Computed values

formula; space group; system; method; remark; result
La3Pt2Si4; C2/m; -; HSE12s; -; density of states N(E) averaged over approximately EF ± 0.4 eV 0.469 states/eV per atom
ZrS₂; R-3m, #166; -; SevenNet-l3i5+D3(BJ) (machine-learned potential); -; average volume per atom 22.4 Å³ per atom
Li₂HfTiRh₂Pb₂; P-4m2, #115; -; HSE06 hybrid DFT; -; "ρ 10.93 g/cc; avg. NN distance rNN 2.745 angstrom; average distance between Hf and its 8 nearest neighbours 2.802 angstrom; average distance between Ti and its 8 nearest neighbours 2.736 angstrom"
PbZnSe₂; P6₃mc, #186; Bi on the Pb site, 1 in 8; rev-vdW-DF2; doubtful; substitution energy E_sub 0.77 eV
rutile TiO₂; -; La on the Ti site, 25% La; r2SCAN+rVV10; -; "net spin magnetisation per cell 1 μB; largest on-site spin moment 0.747 μB"
BaSr2Cu; R3m; La substituting for Sr (site 2 of 2), 1 in 14; DFT-LDA; -; density of states N(E) averaged over approximately EF ± 0.4 eV 1.123 states/eV per atom
Ba₂TiSe₄; I4/mmm, #139; (100) face, 4.9 Å film; DFT (PBEsol); -; VBM depth below vacuum 4.51 eV
Co₂AgAl; P3m1, #156; (11-20) face, 5.4 Å film; DFT (PBEsol); -; E_surf 1.62 J m⁻²
HfNb₂B₄; Immm, #71; C on the B site (9-fold site), 1 in 20; HSE06 hybrid DFT; -; density of states N(E) averaged over approximately EF ± 0.4 eV 0.160 states/eV per atom
RhSbO₄; I4₁md, #109; (100) face, 9.8 Å film; DFT (PBEsol); -; work function φ 5.97 eV
Sr₂Ir₃AgSn₄; P-4m2, #115; neutral Sn monovacancy (site 2 of 3), 30-atom cell, from the pure elements; PET-OMAD-S (machine-learned potential); -; formation energy 2.82 eV
Be₂Cd₂Zn₃S₇; Cm, #8; neutral Be monovacancy (site 1 of 2), 42-atom cell, from the pure elements; HSE06 hybrid DFT; doubtful: it includes the strain energy of another functional's geometry; formation energy 5.31 eV